{"compound": "AlCl3 (aluminum chloride)", "system": "atomically thin sheet", "method": "r²SCAN", "ionization potential [eV]": 8.3}
{"compound": "MgZn4S3O2", "space_group": "Imm2", "method": "r2SCAN+D3(BJ)-ATM", "electron effective mass [m_e]": 0.22}
{"compound": "Bi1 Sb1 Se1 Te2", "space_group": "R3m", "system": "atomically thin sheet, thickness of 3 layers", "method": "PET-OMat-S+D3(BJ) (machine-learned potential)", "cleavage energy [J/m2]": 0.4}
{"compound": "Ge1 Mg6 Si1 Sn1", "space_group": "Imm2", "system": "(100) face, slab thickness = 6.9 Å", "method": "HSE06", "remark": "doubtful: the step to a band edge, which was taken from another method's bands, may not hold here", "calculated band gap [eV]": 0.3}